[r²SCAN] Ti3MnRh2 (P4/mmm, #123), neutral vacancy on the Mn sublattice (VMn), simulation box of 24 atoms: density of states within about 0.4 eV of the Fermi level = 0.706 states/eV per atom
[GGA-PBEsol] TaNbMoP3 (010) surface (Amm2, #38), 4.9 Å slab: theoretical band gap = 0.00 eV